harmonic transition-state theory on RPBE//rev-vdW-DF2 gives the reaction HCHO* → CH2* + O* on Si-terminated Mo3Si(110) a lg(k_fwd/s⁻¹) at 200 °C of 5.5, a lg(k_fwd/s⁻¹) at 300 °C of 6.8, a lg(k_fwd/s⁻¹) at 400 °C of 7.7, a log10 of the backward rate constant in site⁻¹ s⁻¹ at 300 °C and unit coverages of 0.6 and a log₁₀ of the surface reaction probability per collision from the gas phase at 300 °C of -5.1.

harmonic transition-state theory on r²SCAN+rVV10//rev-vdW-DF2 predicts that the dissociation of adsorbed IrI2 into adsorbed IrI and I on Ir(111) (remark: the same calculation in rev-vdW-DF2 missed its lab check on barriers) has a lg(k_fwd/s⁻¹) at 200 °C of 9.0, a lg(k_fwd/s⁻¹) at 300 °C of 9.6, a lg(k_fwd/s⁻¹) at 400 °C of 10.0 and a log10 of the backward rate constant in site⁻¹ s⁻¹ at 300 °C and unit coverages of 8.9.

harmonic transition-state theory on RPBE//rev-vdW-DF2 gives the reaction CH3CCC(CH3)O* → CH3CCCCH3* + O* on Al-terminated RuAl(100) a lg(k_fwd/s⁻¹) at 200 °C of -1.8, a lg(k_fwd/s⁻¹) at 300 °C of 0.6, a lg(k_fwd/s⁻¹) at 400 °C of 2.3, a log10 of the backward rate constant in site⁻¹ s⁻¹ at 300 °C and unit coverages of -2.1 and a log₁₀ of the surface reaction probability per collision from the gas phase at 300 °C of -2.3.

harmonic transition-state theory on RPBE//rev-vdW-DF2 predicts that the reaction cyclo[CCCHCHCH]* → CCHCHCHC* on Al/Sc-terminated Al3Sc(111) has a lg(k_fwd/s⁻¹) at 200 °C of 3.0, a lg(k_fwd/s⁻¹) at 300 °C of 4.9, a lg(k_fwd/s⁻¹) at 400 °C of 6.2 and a log10 kr (s⁻¹) for the reverse reaction at 300 °C of 9.5.

harmonic transition-state theory on optB88-vdW//rev-vdW-DF2 gives the reaction NCHO* + O* → NCO* + OH* on Cu(111) (remark: the same calculation in rev-vdW-DF2 missed its lab check on barriers) a log10 of the forward rate constant in s⁻¹ at 200 °C, per site at unit coverages of 1.9, a log10 of the forward rate constant in s⁻¹ at 300 °C, per site at unit coverages of 3.9, a log10 of the forward rate constant in s⁻¹ at 400 °C, per site at unit coverages of 5.3 and a log10 of the backward rate constant in site⁻¹ s⁻¹ at 300 °C and unit coverages of -6.2.

harmonic transition-state theory on r²SCAN+rVV10//rev-vdW-DF2 predicts that the dissociation of adsorbed MoOCl into adsorbed MoCl and O on Mo(321) (remark: the same calculation in rev-vdW-DF2 missed its lab check on barriers) has a lg(k_fwd/s⁻¹) at 200 °C of 7.1, a lg(k_fwd/s⁻¹) at 300 °C of 8.2, a lg(k_fwd/s⁻¹) at 400 °C of 8.9 and a log10 of the backward rate constant in site⁻¹ s⁻¹ at 300 °C and unit coverages of 6.0.

harmonic transition-state theory on rev-vdW-DF2 gives cyclo[C(CHC)CHCHCHCH]* → CHCHCHCHCCHC* on Ni(111) (remark: this method missed its lab check on barriers) a lg(k_fwd/s⁻¹) at 200 °C of 4.5, a lg(k_fwd/s⁻¹) at 300 °C of 6.0, a lg(k_fwd/s⁻¹) at 400 °C of 7.1 and a log10 kr (s⁻¹) for the reverse reaction at 300 °C of 11.0.

harmonic transition-state theory on rev-vdW-DF2 predicts that the reaction CH2CHCCH* + O* → CHCHCCH* + OH* on Rh(211) (remark: this method missed its lab check on barriers) has a log10 of the forward rate constant in s⁻¹ at 200 °C, per site at unit coverages of 0.6, a log10 of the forward rate constant in s⁻¹ at 300 °C, per site at unit coverages of 2.7, a log10 of the forward rate constant in s⁻¹ at 400 °C, per site at unit coverages of 4.2 and a log10 of the backward rate constant in site⁻¹ s⁻¹ at 300 °C and unit coverages of 0.9.

harmonic transition-state theory on rev-vdW-DF2 gives the reaction Si(CH3)2(N(CH3)2)* → N(CH3)2* + Si(CH3)2* on W(110) (remark: this method missed its lab check on barriers) a lg(k_fwd/s⁻¹) at 200 °C of 7.0, a lg(k_fwd/s⁻¹) at 300 °C of 8.2, a lg(k_fwd/s⁻¹) at 400 °C of 9.0 and a log10 of the backward rate constant in site⁻¹ s⁻¹ at 300 °C and unit coverages of 5.5.

harmonic transition-state theory on r²SCAN+rVV10//rev-vdW-DF2 predicts that on Ru(10-11), the step Ru(CH3NC(CH3)NCH2)(a) → Ru(a) + CH3NC(CH3)NCH2(a) (remark: the same calculation in rev-vdW-DF2 missed its lab check on barriers; an earlier saddle may be higher) has a lg(k_fwd/s⁻¹) at 200 °C of 7.5, a lg(k_fwd/s⁻¹) at 300 °C of 8.3, a lg(k_fwd/s⁻¹) at 400 °C of 8.9 and a log10 of the backward rate constant in site⁻¹ s⁻¹ at 300 °C and unit coverages of 4.5.

harmonic transition-state theory on rev-vdW-DF2 gives the Pt(CH3)2* → Pt(CH3)* + CH3* step on the Si-terminated PtSi(011) surface, indexed with b < a < c (remark: this method missed its lab check on barriers; a pose with a barely broken bond is lower; the barrier may be too low, as DFT didn't follow the whole path; an earlier saddle may be higher) a lg(k_fwd/s⁻¹) at 200 °C of 12.8, a lg(k_fwd/s⁻¹) at 300 °C of 12.8 and a lg(k_fwd/s⁻¹) at 400 °C of 12.8.

harmonic transition-state theory on r²SCAN+rVV10//rev-vdW-DF2 gives the reaction Mo((CH3)3CN)* → Mo* + (CH3)3CN* on Mo/Si-terminated tetragonal MoSi2(110) (remark: the same calculation in rev-vdW-DF2 missed its lab check on barriers; the saddle is mainly another motion than the bond's breaking) a lg(k_fwd/s⁻¹) at 200 °C of 8.1, a lg(k_fwd/s⁻¹) at 300 °C of 8.8, a lg(k_fwd/s⁻¹) at 400 °C of 9.2 and a log10 of the backward rate constant in site⁻¹ s⁻¹ at 300 °C and unit coverages of 7.4.

harmonic transition-state theory on rev-vdW-DF2 gives the reaction Ir(C2H4)2(Cp)* → Ir(C2H4)2* + (Cp)* on Al/Ir-terminated IrAl(110) (remark: this method missed its lab check on barriers; the path may rise further; a lower path, on which other bonds change too, may exist; only an estimate, as no saddle converged) a lg(k_fwd/s⁻¹) at 200 °C of -2.9, a lg(k_fwd/s⁻¹) at 300 °C of -0.3, a lg(k_fwd/s⁻¹) at 400 °C of 1.5, a log10 of the backward rate constant in site⁻¹ s⁻¹ at 300 °C and unit coverages of -17.4 and a log₁₀ of the surface reaction probability per collision from the gas phase at 300 °C of -12.5.

harmonic transition-state theory on r²SCAN+rVV10//rev-vdW-DF2 gives Al(N(CH3)2)3 + TiF4 → Al(N(CH3)2)3F + TiF3 (all species adsorbed, γ-TiAl(110), Al termination) (remark: the same calculation in rev-vdW-DF2 missed its lab check on barriers; the slab's lower magnetic state isn't used) a log10 of the forward rate constant in s⁻¹ at 200 °C, per site at unit coverages of -0.5, a log10 of the forward rate constant in s⁻¹ at 300 °C, per site at unit coverages of 1.9 and a log10 of the forward rate constant in s⁻¹ at 400 °C, per site at unit coverages of 3.7.

harmonic transition-state theory on RPBE//rev-vdW-DF2 predicts that Ti(NH2)Br4(a) → Ti(NH2)Br3(a) + Br(a) on TiN(100)-N/Ti has a lg(k_fwd/s⁻¹) at 200 °C of 7.6, a lg(k_fwd/s⁻¹) at 300 °C of 8.5, a lg(k_fwd/s⁻¹) at 400 °C of 9.1 and a log10 of the backward rate constant in site⁻¹ s⁻¹ at 300 °C and unit coverages of 0.7.

harmonic transition-state theory on RPBE//rev-vdW-DF2 gives the reaction TaH(CH3)3Cl* + H* → Ta(CH3)3Cl* + H2* on Al-terminated Al3Ta(110) (remark: the saddle is only one stage's, and another may be higher; DFT didn't follow the whole path) a log10 of the forward rate constant in s⁻¹ at 200 °C, per site at unit coverages of 3.6, a log10 of the forward rate constant in s⁻¹ at 300 °C, per site at unit coverages of 5.3, a log10 of the forward rate constant in s⁻¹ at 400 °C, per site at unit coverages of 6.5 and a log10 of the backward rate constant in site⁻¹ s⁻¹ at 300 °C and unit coverages of 0.1.